Simulation summary

Th2Si(P2O7)3 in P-1 by r²SCAN -> static dielectric constant 7.0
monoclinic KSn$_2$SbTe$_4$ in C2/m, no. 12 by r2SCAN+rVV10 -> static dielectric constant 116.6